First-principles data

orthorhombic HgSnSe (111) (Cmme), Hg termination above Sn and, on the other side, Sn termination above Se by r2SCAN+rVV10 -> mean surface energy γ 0.45 J m-2, average of the principal surface stresses (mean of both faces, tension positive) 0.1 N/m
tetragonal LaCoGe3 (101) (I4mm), La termination above Ge and, on the other side, Ge termination above Ge and Co by r2SCAN -> mean surface energy γ 1.25 J m-2, average of the principal surface stresses (mean of both faces, tension positive) 1.6 N/m
monoclinic MnNbVSe4 (100) (Cm), half a plane of Mn termination above Se, Se and V and, on the other side, half a plane of Mn termination above Se, Se and Nb by r2SCAN -> mean surface energy γ 0.51 J m-2, average of the principal surface stresses (mean of both faces, tension positive) -0.4 N/m
hexagonal LaAuIn (0001) (P-62m), Au2In3 termination above La3Au and, on the other side, La3Au termination above Au2In3 by r2SCAN -> mean surface energy γ 1.18 J m-2, average of the principal surface stresses (mean of both faces, tension positive) 0.8 N/m
hexagonal NbMnGe (11-21) (P-62m), MnGe termination above Nb and, on the other side, 2 Ge termination above 2 Nb by r2SCAN -> mean surface energy γ 1.82 J m-2, average of the principal surface stresses (mean of both faces, tension positive) 1.6 N/m
MgCu4Sn-type YMgNi4 (100), 2 Ni termination above Y and, on the other side, Mg termination above 2 Ni by r2SCAN -> mean surface energy γ 1.90 J m-2, average of the principal surface stresses (mean of both faces, tension positive) 1.4 N/m
triclinic TiV7O12 (100) (P1), O termination above 2 O and 4 V and, on the other side, O termination above 2 O and TiV3 by r2SCAN -> mean surface energy γ 1.55 J m-2, average of the principal surface stresses (mean of both faces, tension positive) 0.3 N/m
cubic ZnMn2Te4 (100) (Fd-3m), half a plane of Zn termination above 2 Te by r2SCAN+rVV10 -> mean surface energy γ 0.47 J m-2, average of the principal surface stresses (mean of both faces, tension positive) 1.3 N/m
double perovskite Ba2LuIrO6 (100), O termination above 2 Ba and, on the other side, LuIrO4 termination above O by r2SCAN -> mean surface energy γ 1.23 J m-2, average of the principal surface stresses (mean of both faces, tension positive) 1.3 N/m
orthorhombic Zr5Ga (110) (Cmmm), Zr termination above Zr and Zr and, on the other side, Zr termination above Ga by r2SCAN -> mean surface energy γ 1.78 J m-2, average of the principal surface stresses (mean of both faces, tension positive) 2.0 N/m
tetragonal GdZnSn2 (001) (P4/nmm), Gd termination above Sn and, on the other side, 2 Sn termination above Gd by r2SCAN -> mean surface energy γ 1.02 J m-2, average of the principal surface stresses (mean of both faces, tension positive) -0.4 N/m
Mn2FeAl (Imm2), (011) surface, ending in half a plane of Mn over Mn and Fe and, on the other side, ending in half a plane of Mn over Al by r2SCAN -> mean surface energy γ 2.13 J m-2, average of the principal surface stresses (mean of both faces, tension positive) 1.3 N/m
Sr2SnVO6 (P21/c), (001) surface, ending in Sr2O2 over 2 O and, on the other side, ending in 2 O over SnV by r2SCAN+U -> mean surface energy γ 1.19 J m-2, occupied surface-state energy relative to the VBM 0.18 eV, depth of empty surface states below the conduction band minimum 0.26 eV, average of the principal surface stresses (mean of both faces, tension positive) 1.4 N/m
ω-Zr (P6/mmm), (10-10) surface, ending in Zr over Zr by r2SCAN -> mean surface energy γ 2.05 J m-2, average of the principal surface stresses (mean of both faces, tension positive) 1.4 N/m; vs experiment: Zr (α (hcp), P63/mmc): mean surface energy = 1.9 J/m²
cubic Co5PtS8 (111) (F-43m), half a plane of Co termination above Pt and, on the other side, half a plane of Co termination above Co and 3 S by r2SCAN -> mean surface energy γ 1.08 J m-2, average of the principal surface stresses (mean of both faces, tension positive) -0.1 N/m
rhombohedral ordered ZnSe0.25S0.75 (10-116) (R3m), Zn4SeS3 termination above Zn4SeS3 by r2SCAN -> mean surface energy γ 0.50 J m-2, average of the principal surface stresses (mean of both faces, tension positive) 0.3 N/m